First-principles data

Hf2ZrSSe5 in P3m1, No. 156; r²SCAN (remark: doubtful: it includes the strain energy of another functional's geometry); formation energy: -1.6 eV/atom
Zr2HfSnTe8 in P2/m; WC; formation energy: -0.7 eV/atom
ZrMo2O8 in P-3m1; LDA; formation energy: -2.6 eV/atom
Ru7Pt in P4/mmm; PET-OMat-S (machine-learned potential); formation energy: 0.5 eV/atom
NbP in P-6m2, No. 187; PET-OMAD-S (machine-learned potential); formation energy: -1.1 eV/atom
ordered PbGe0.25Sn0.75 in P2, No. 3; MS2 (remark: doubtful: it includes the strain energy of another functional's geometry); formation energy: 0.2 eV/atom
YAg2AlH8 in I-4; LDA (remark: doubtful: it includes the strain energy of another functional's geometry); formation energy: -0.1 eV/atom
Ca6BiSiN2 in Fm-3m, No. 225; LDA; formation energy: -1.0 eV/atom
PbGe5 in P3m1, No. 156; PBE; formation energy: 0.1 eV/atom
ordered Hf0.5Zr0.5N in P-6m2, No. 187; PBEsol (remark: doubtful: it includes the strain energy of another functional's geometry); formation energy: -2.1 eV/atom
CuCNO in R3m, No. 160; PBEsol; formation energy: -0.1 eV/atom
Cu3AgI4 in P-43m; r²SCAN; formation energy: -0.3 eV/atom
Ge2InNbO6 in Amm2, No. 38; SevenNet-0 (machine-learned potential); formation energy: -1.7 eV/atom
Sr2MoNbO6 in P4/mmm, No. 123; LDA; formation energy: -3.0 eV/atom
In2Ga2SSe3 in P3m1, No. 156; PET-OMAD-S (machine-learned potential) (remark: doubtful: it includes the strain energy of another functional's geometry); formation energy: -0.5 eV/atom
ordered GeSe0.5Te0.5 in P4/mmm, No. 123; PBEsol; formation energy: -0.1 eV/atom
CdGe2Te3 in P-3m1; rSCAN (remark: doubtful: it includes the strain energy of another functional's geometry); formation energy: -0.1 eV/atom
Er3Tb5Co2Pb2 in F-43m, No. 216; PBE; formation energy: -0.3 eV/atom
ZrMoTi2O8 in C222; LAK (remark: doubtful: it includes the strain energy of another functional's geometry); formation energy: -3.1 eV/atom
Ge2InGaTe5 in P3m1, No. 156; PET-MAD-S 1.6 (machine-learned potential) (remark: doubtful: it includes the strain energy of another functional's geometry); formation energy: -0.2 eV/atom
Ca2ZrTiO6 in I4/m, No. 87; PBEsol; formation energy: -3.3 eV/atom
ZrPt7Si5Ge3 in Pm; PBEsol; formation energy: -0.6 eV/atom
Ca2YInSe5 in Cmc21, No. 36; MACE-MPA-0 (machine-learned potential); formation energy: -1.5 eV/atom
TaTiN in P31m, No. 157; r²SCAN; formation energy: -1.3 eV/atom